First-principles data

r²SCAN predicts that monoclinic ScYN₂ (C2) has a volume of 13.1 Å³ per atom.
revPBE gives tetragonal BaPbHf₂O₆ (P4/mmm) a volume of 14.9 Å³ per atom.